## gas-phase reaction Ca(OEt)2 → Ca(OEt) + OEt
a collision-limit estimate on ωB97M-V//PBE0-D3(BJ) results
remark: not checked against measurements
log10 of an upper bound on the high-pressure rate constant in s⁻¹ at 200 °C: -26.0
log10 of an upper bound on the high-pressure rate constant in s⁻¹ at 300 °C: -18.2
log10 of an upper bound on the high-pressure rate constant in s⁻¹ at 400 °C: -12.8

## a free-standing (100) film of 6 cation layers cut from brookite (Pbca) TiO2, indexed on a 9.2 × 5.4 × 5.1 Å cell, with 1 HF taken up on each face per 28 Å² cell
r2SCAN+rVV10 results
remark: not checked against measurements
percent change in the distance between cation planes 1 and 2 with respect to the bulk (counting inward from each surface and averaging the two): -1.1 %
percent change in the distance between cation planes 2 and 3 with respect to the bulk (counting inward from each surface and averaging the two): -0.1 %
percent change in the distance between cation planes 3 and 4 with respect to the bulk (counting inward from each surface and averaging the two): -0.7 %

## gaseous MnH2, name: manganese dihydride
binary-encounter-Bethe (BEB) theory on Hartree-Fock orbitals with an ωB97M-V threshold results
remark: not checked against measurements; Hartree-Fock's electronic state may differ from DFT's
total electron-impact ionization cross section Q_ion(70 eV): 4.56 Å²
total electron-impact ionization cross section Q_ion(100 eV): 4.35 Å²
total electron-impact ionization cross section Q_ion(200 eV): 3.49 Å²
total electron-impact ionization cross section Q_ion(500 eV): 2.15 Å²
total electron-impact ionization cross section Q_ion(1000 eV): 1.35 Å²

## amorphous 1:2:1 indium-gallium-zinc oxide, O atom (of a hydroxyl; neighbours Ga at 1.90 Å (which has 4 O), Ga at 1.97 Å (5 O); H at 0.971 Å; 0.97 Å from the defect) at interstitial H (charge +1; as a hydroxyl; nearest metals Ga at 2.4 Å, Ga at 2.4 Å, Zn at 2.4 Å, Ga at 2.7 Å and Zn at 2.8 Å)
HSE06 ΔSCF on r2SCAN geometries results
remark: a learned potential made the glass; without the cell's charged background, about 0.2 eV higher per unit of positive charge
O 1s XPS binding energy shift vs. the mean over O atoms in the defect-free film: 2.02 eV

## single Re atom on freestanding graphene with a H-terminated four-atom hole (one C and its three neighbours), one H on each of 6 rim atoms
rev-vdW-DF2 on r2SCAN+rVV10 geometries results
remark: the same calculation in r2SCAN+rVV10 missed its lab check; a second code binds it more weakly
energy at the top of the pass-through barrier, relative to the atom far from the sheet: -1.75 eV

## cubic N1 Ti1 [Fm3̄m], under [221] uniaxial tensile stress
r2SCAN meta-GGA results
length of the most stretched Ti–N bond at 0% tensile strain: 2.116 Å
length of the most stretched Ti–N bond at 1% tensile strain: 2.122 Å
length of the most stretched Ti–N bond at 2.5% tensile strain: 2.132 Å
length of the most stretched Ti–N bond at 5% tensile strain: 2.149 Å
length of the most stretched Ti–N bond at 7.5% tensile strain: 2.169 Å
length of the most stretched Ti–N bond at 10% tensile strain: 2.192 Å

## non-crystalline Ga-Zn oxide of metal composition Ga:Zn = 1:5, O atom (of those within 4 Å) whose 1s level changes most at interstitial H (charge -1)
HSE06 ΔSCF on r2SCAN geometries results
remark: not checked against measurements; a learned potential made the glass; some sites include a lasting rearrangement of the glass; most sites probably have a lower form
1-standard-deviation spread of the O 1s XPS chemical shift over 8 sites: 0.60 eV

## non-crystalline In-Ga oxide of metal composition In:Ga = 1:5, O atom (neighbours Ga at 1.84 Å (which has 4 O), Ga at 1.99 Å (5 O), In at 2.19 Å (5 O); H at 1.93 Å; 1.93 Å from the defect) at interstitial H (charge 0; as H on metal; nearest metals Ga at 2.1 Å, Ga at 2.2 Å, Ga at 2.9 Å, Ga at 2.9 Å and In at 3.1 Å)
r2SCAN meta-GGA results
remark: a learned potential made the glass; the structure isn't a minimum in HSE06; this form is never the stable one in HSE06
isotropic component of the ¹⁷O hyperfine tensor: -71.0 MHz
principal value of A(¹⁷O) with the smallest magnitude: -35.0 MHz
intermediate-magnitude principal component of the oxygen-17 hyperfine interaction: -37.0 MHz
largest-magnitude ¹⁷O A-tensor principal component: -140 MHz

## an isolated pair of neutral Te and Bi atoms, lowest electronic state found, relative to the separate atoms
scalar-relativistic ωB97M-V results
remark: not checked against measurements
interatomic potential at 0.9 Å: 605.8 eV
interatomic potential at 1 Å: 385.6 eV
interatomic potential at 1.1 Å: 248.0 eV

## a-InGaZnO₄ (cooling rate 3 K/ps), In atom (neighbours O at 2.06, 2.15, 2.23, 2.25, 2.27 and 2.33 Å; nearest metal Ga at 2.96 Å; 2.87 Å from the defect) at interstitial H (charge 0; as H on metal; nearest metals Zn at 1.7 Å, Ga at 2.2 Å, Ga at 2.7 Å, In at 2.9 Å and Zn at 3.2 Å)
r2SCAN meta-GGA results
remark: a learned potential made the glass; this method's Ga and In couplings were 30 to 70% too small in two measured radicals; the isotropic part lacks core polarization; this form is never the stable one in HSE06
isotropic part of the ¹¹⁵In hyperfine tensor: -40.8 MHz
principal hyperfine parameter A_ii of ¹¹⁵In (smallest in magnitude): -39.6 MHz
intermediate-magnitude principal value of the ¹¹⁵In hyperfine tensor: -40.5 MHz
¹¹⁵In HFCC (largest-magnitude principal component): -42.3 MHz

## dried amorphous SiO₂ substrate with exposed, strained silicon sites and 1.4 × 10¹⁴ free OH groups per cm², surface Si atom (bonded to 3 O, and to C of the adsorbate; 1.4 Å below the adsorbate-free surface's top heavy atom) beside reacted HfCp2Me2 (split into C11H13Hf (on O) and CH3 (on Si)), coverage = 0.69/nm2
r2SCAN ΔSCF on r2SCAN+rVV10 geometries results
remark: its lab check passed, but had no case like this; one small patch, and a learned potential made the glass; the surface is metastable, as it has a lower form; other products may be lower
Si 2p3/2 binding energy (referenced to the vacuum level of the adsorbate-free surface, calibrated to one measured line): 108.42 eV
Si 2p3/2 core-level shift with respect to the substrate line: -0.39 eV
Si 2p3/2 core-level shift excluding final-state screening, relative to the same line of the substrate: -0.33 eV
final-state component of the Si 2p3/2 CLS (referenced to the substrate line): -0.06 eV

## gas-phase reaction AlH2(NHtBu) → AlH2 + NHtBu
a collision-limit estimate on PBE0-D3(BJ) results
remark: not checked against measurements
log10 of an upper bound on the high-pressure rate constant in s⁻¹ at 200 °C: -25.8
log10 of an upper bound on the high-pressure rate constant in s⁻¹ at 300 °C: -18.0
log10 of an upper bound on the high-pressure rate constant in s⁻¹ at 400 °C: -12.5